Calculated properties

r²SCAN+rVV10 predicts that a 5-atom Ta cluster on bare CoSi2(111), ending in a Si-Co-Si trilayer (lowest form found, unreacted with the surface) (remark: this method missed its lab check; a larger cell may hold a lower, longer shape; rests on an intact structure that is metastable against reacting with the surface) has an energy to split into adsorbed clusters of 3 and 2 atoms of 0.05 eV.
rev-vdW-DF2 gives a 5-atom Mn cluster on the bare GaAs(110) surface (lowest form found, unreacted with the surface) (remark: the same calculation in r2SCAN+rVV10 missed its lab check; includes a change of depth between the clusters; a larger cell may hold a lower, longer shape; rests on an intact structure that is metastable against reacting with the surface; the flat form isn't level) an energy to split into adsorbed clusters of 3 and 2 atoms of -0.08 eV.
r²SCAN+rVV10 gives the Pd_5 cluster on α-cristobalite SiO2(101) (2.4 OSiMe3/nm², 2.4 OH/nm²) (lowest form found, unreacted with the surface) (remark: this method missed its lab check; an atom lies within the surface; rests on an intact structure that is metastable against reacting with the surface) an energy to split into adsorbed clusters of 3 and 2 atoms of 2.11 eV.